Computed values

intermetallic Ti2TaNi6Pt3 in Pmm2 by DFT (LDA) -> density of states N(E) averaged over approximately E_F ± 0.4 eV 0.577 states/eV per atom
HfTaN2 in P-6m2, O substituting for N, 1 in 18 by DFT (LDA) -> unit-cell edge length a 2.996 Å, c-axis length 5.499 Å, average bond length at the dopant site (6 nearest neighbors) 2.243 Å, atomic volume change ΔΩ/Ω_0 0.133 %
tungsten ruthenium oxide (WRuO4) in Cmmm, (100) surface plane, 10.1 Å thick layer by DFT (PBEsol) -> work function Φ 5.6 eV
In2Ga2As3P in Cm by DFT (PBEsol) -> unit-cell edge length a 7.127 Å, unit-cell edge length b 4.122 Å, c-axis length 13.71 Å, density 5.235 g/cm³, mean nearest-neighbour distance 2.489 Å, mean separation ⟨d⟩ between phosphorus and its 4 closest neighbors 2.535 Å